DFT results

formula & space group & case & functional & remark & result \\
\hline
NaScCdH6 & P-6 & - & hybrid DFT (HSE06) & - & atomic volume 10.0 Å³ per atom \\
Ga5AlP2Sb4 & P3m1 & - & DFT (r2SCAN) & without LO-TO splitting & maximum zone-center phonon frequency (no LO-TO splitting) 353 cm⁻¹ \\
FeSi & Pm-3m & - & DFT (PBEsol) & - & atomic volume 10.2 Å³ per atom \\
InNiSb & No. 216 & - & vdW-DF3-opt2 & - & bulk modulus 87 GPa \\
Y3PbC & No. 221 & - & DFT (PBEsol) & - & atomic volume 22.9 Å³ per atom \\
SnGe5 & No. 156 & at 3 GPa & GFN1-xTB (tight binding) & without LO-TO splitting & maximum zone-center phonon frequency (no LO-TO splitting) 267 cm⁻¹ \\
KNa2N9 & No. 12 & - & DFT (PBEsol) & - & ρ_calc 1.808 g/cm^3; mean nearest-neighbour (NN) spacing 1.537 Å; a 6.591 Å; b 11.44 Å; unit-cell edge length c 5.578 Å; lattice parameter β (conventional cell) 112.7 ° \\
MgCdSSe & No. 123 & - & DFT-LDA & - & lowest optical-branch frequency at the BZ center (negative for an imaginary mode) 64.57 cm⁻¹ \\
Ag2LaInSi & I4mm & - & SCAN & - & calculated E_g 0.00 eV \\
GaAlP2 & No. 115 & - & DFT (r2SCAN) & - & a 3.864 Å; unit-cell edge length c 5.457 Å; ρ_calc 3.233 g/cm^3; mean nearest-neighbour (NN) spacing 2.364 Å; min. Ga–1NN distance 2.367 Å; longest Ga bond length in the first coordination shell 2.367 Å \\
Ca3AlO & Pm-3m & - & hybrid DFT (HSE06) & - & atomic volume 22.6 Å³ per atom \\
In3AlP2N2 & No. 35 & - & hybrid DFT (HSE06) & doubtful: it includes the strain energy of another functional's geometry & heat of formation -0.18 eV/atom \\
MgCdTe2 & No. 115 & at 0.5 GPa & DFT (r2SCAN) & - & volumetric strain -1.221 % \\
Hg3ZnS3Te & No. 6 & with the lattice vectors of Cd3ZnS3Te & DFT (r2SCAN) & - & lowest optical-branch frequency at the BZ center (negative for an imaginary mode) 20.18 cm⁻¹ \\
In5As2Sb3 & No. 160 & ε_biax = +1.5% in the (11-20) plane, all other strains zero & PET-OMAD-S (machine-learned potential) & without LO-TO splitting & maximum zone-center phonon frequency (no LO-TO splitting) 199 cm⁻¹ \\
BaBiO2I & Cmcm & - & MS1 & - & calculated E_g 3.24 eV \\
ScLu3Zr2 & No. 189 & - & MS-B86bl & - & electronic density of states near the Fermi level (within about 0.2 eV) 1.408 states/eV per atom \\
Ca2Mg2Au4AlGa & No. 21 & - & DFT (r2SCAN) & - & longest Al bond length in the first coordination shell 2.961 Å \\
Cs2OsO2F4 & No. 12 & - & hybrid DFT (HSE06) & - & calculated minimum vertical band gap 3.246 eV \\
Y3InSc4Te4 & No. 107 & - & DFT (r2SCAN) & - & ρ_calc 5.777 g/cm^3; mean nearest-neighbour (NN) spacing 3.035 Å; a 6.111 Å; unit-cell edge length c 16.50 Å; mean separation ⟨d⟩ between yttrium and its 5 closest neighbors 3.173 Å; mean separation ⟨d⟩ between indium and its 5 closest neighbors 3.201 Å \\
BiNbO4 & No. 15 & ε_biax = +2% in the (001) plane, all other strains zero & LC-ωPBE & - & lowest optical-branch frequency at the BZ center (negative for an imaginary mode) -73.88 cm⁻¹ \\
PtCu2Al3 & No. 65 & - & MACE-MPA-0 (machine-learned potential) & - & atomic volume 13.7 Å³ per atom \\
InGa3As4 & No. 160 & - & PET-MAD-S 1.6 (machine-learned potential) & - & heat of formation -0.41 eV/atom \\
bcc Na & - & biaxially strained by -1.5% in the (111) plane & DFT (r2SCAN) & doubtful: the k-mesh, or the interpolation on it, may be too coarse & strain energy per atom 0.575 meV/atom \\